Crystal; Space group; Case; Theory; Remark; Result
trigonal holmia; P3̄m1; -; PBEsol+SOC; not the ground state; "largest on-site spin moment 3.724 μ_B; maximum absolute local orbital moment 3.239 μ_B"
2H-tantalum(IV) selenide; P6₃/mmc; Sn_Se, 1 in 16; DFT-LDA; doubtful: it includes the strain energy of another functional's geometry; substitution energy 1.83 eV
tetragonal NiRb₂H₄; I4/mmm; -; sX-LDA; -; "theoretical lowest direct bandgap 3.531 eV; hole effective mass m_h* harmonically averaged over directions 1.811 mₑ"
monoclinic V₃Mg₂O₈; C2/m; -; PET-OMat-S (machine-learned potential); -; incompressibility 132 GPa
monoclinic V₃WTa₂C₆; C2/m; Vac_V⁰ (site 1 of 2), 24-atom cell, from the pure elements; DFT (PBEsol); -; E_form 4.58 eV
tetragonal Ru₂MgGe₂; I4/mmm; (100) surface plane, 8.4 Å film; DFT (PBEsol); -; surface energy γ 1.85 J/m^2
Cd3Zn2SeTe4; I-4m2; (100) surface, 4.4 Å film; r2SCAN meta-GGA; -; E_vac − E_VBM 5.47 eV
orthorhombic InAl₂Co₃Ir₃Hf₃; Imm2; -; PBEsol+DMFT; -; theoretical E_g 0.00 eV